YTaN2O (P4mm, No. 99), at a pressure of 2.5 GPa; HSE06 hybrid DFT; lattice constant a 3.952 Å; c lattice constant 4.225 Å; density 7.900 g/cm3; mean NN distance 2.016 Å; min. O–1NN distance 1.863 Å; longest O bond length in the first coordination shell 1.863 Å
Rh2Co3PtAl2 (Pmmm, No. 47); r2SCAN meta-GGA; average DOS within approximately ±0.2 eV of the Fermi level 0.450 states/eV per atom; spin polarisation near the Fermi level -50.58 %; maximum local spin moment 1.998 μ_B